DFT results

Crystal, Symmetry, System, Method, Remark, Theoretical bandgap of the photodiode absorber [eV]
BeGeN₂, Pna2₁, -, "HSE06, with r2SCAN's spin-orbit correction", -, 5.03
BiZrO4, P-1, -, "HSE06, with r2SCAN's spin-orbit correction", -, 2.51
HfCa₂O₄, Pbca, "wavelength: 165, thickness: 2000, diameter: 50, bias: 3, gap: HSE06, bands: semilocal", "HSE06, with r2SCAN's spin-orbit correction", -, 6.06
chalcopyrite zinc germanium arsenide, -, -, "HSE06, with r2SCAN's spin-orbit correction", -, 1.05
InSiTe3, P-31m, -, "HSE06, with r2SCAN's spin-orbit correction", -, 0.85
Ag₂GeTe₂S, Cmc2₁, -, "HSE06, with r2SCAN's spin-orbit correction", -, 0.65
Ag₄BaTe₃, Cmcm, "wavelength: 850, thickness: 1500, diameter: 30, bias: 3, gap: HSE06, bands: hse06", "HSE06, with r2SCAN's spin-orbit correction", -, 0.71
Y₃Si₅ON₉, Pbcm, -, "HSE06, with r2SCAN's spin-orbit correction", -, 3.82
Mg2Te3O8, C2/c, "wavelength: 248, thickness: 2000, diameter: 80, bias: 5, gap: HSE06, bands: semilocal, shift: 0.3", "HSE06, with r2SCAN's spin-orbit correction and a shift set by hand", with an input set by hand, 5.20
Sr(NO₃)₂ (strontium nitrate), Pa3̄, -, "HSE06, with r2SCAN's spin-orbit correction", -, 5.88
In₂HgO₄, Fd3̄m, "wavelength: 610, thickness: 2000, diameter: 50, bias: 3, gap: HSE06, bands: semilocal, hole mobility: 20", "HSE06, with r2SCAN's spin-orbit correction", with an input set by hand, 1.55
stannite CdCu₂SiTe₄, I4̄2m, -, "HSE06, with r2SCAN's spin-orbit correction", -, 1.16
HfTeO₅, P2₁/c, "wavelength: 193, thickness: 2000, diameter: 80, bias: 5, gap: HSE06, bands: semilocal", "HSE06, with r2SCAN's spin-orbit correction", -, 4.16
SnS₂ (tin disulfide), I4̄2d, -, "HSE06, with r2SCAN's spin-orbit correction", -, 2.97
Zn₄MgTe₅, I4̄, "wavelength: 213, thickness: 1200, diameter: 40, bias: 3, gap: HSE06, bands: semilocal", "HSE06, with r2SCAN's spin-orbit correction", -, 2.15
MgBa₂O₃, C2/c, -, "HSE06, with r2SCAN's spin-orbit correction", -, 5.07